Simulation summary

tetragonal Hf$_3$Ni$_4$ (I4/mmm)
functional: AM05
remark: doubtful: it includes the strain energy of another functional's geometry
heat of formation: -0.35 eV atom⁻¹

monoclinic Ga$_2$AlB$_2$As$_5$ (Cm)
functional: r2SCAN
density: 4.958 g/cc
nearest-neighbor distance averaged over all atoms: 2.214 Å

Ti6AlSnC2 (Fm-3m)
functional: WC
remark: doubtful: it includes the strain energy of another functional's geometry
heat of formation: -0.66 eV atom⁻¹

tetragonal PdHgIn$_4$ (P4/mmm), in the PdZnIn$_4$ lattice
functional: PET-OMat-S (machine-learned potential)
Hill-averaged shear modulus G$_H$: 11.13 GPa
modulus of elasticity (Hill average): 31.79 GPa
elastic stiffness coefficient c$_{11}$: 95.60 GPa
elastic stiffness coefficient c$_{12}$: 64.18 GPa
elastic stiffness coefficient c$_{13}$: 62.45 GPa
elastic stiffness coefficient c$_{33}$: 93.13 GPa